* α-cristobalite SiO2(101) surface with 4.9 single silanol groups per nm², surface O atom (bonded to H and Si, and to Hf of the adsorbate; level with the adsorbate-free surface's top heavy atom) beside the adsorbed product of the step O-H* + Hf(OiPr)4 → O-Hf(OiPr)3* + iPrOH, surface coverage 0.61 nm⁻²: r²SCAN+rVV10 (remark: the product may have lower forms) bonded O–H distance 0.97 Å, bonded O–Si distance 1.66 Å, O–Hf bond length to the adsorbate 2.40 Å